First-principles data

Task: estimate the r2SCAN result for RhInP [F$\bar{4}$3m].
Answer: volumetric mass density 7.57 g cm⁻³, decomposition energy (negative if stable) 376 meV/atom, E$_{coh}$ 3.98 eV atom⁻¹ and D(E$_{F}$) 0.45 per eV per atom

Q: What does r2SCAN give for PbTi3O7 [C2]?
A: The volumetric mass density is 5.95 g cm⁻³, the decomposition energy (negative if stable) is 63 meV/atom and the E$_{coh}$ is 6.26 eV atom⁻¹.
Measurements on PbTi3O7 (monoclinic, P21/m) find a density of 5790 kg/m³.